Computed values

low-density a-InGaZnO4 (ρ = 5.24 g/cm³), Zn atom (bonded to 4 O; 2.70 Å from the defect) (the higher in coupling of 2 such) at interstitial H (charge +1; as a hydroxyl; nearest metals Zn at 2.7 Å, Zn at 2.7 Å, Zn at 2.7 Å, Zn at 3.5 Å and In at 3.8 Å) / HSE06 on r²SCAN geometries (remark: such values missed their lab check; a learned potential made the glass) / ⁶⁷Zn quadrupolar coupling constant C_Q 38.6 MHz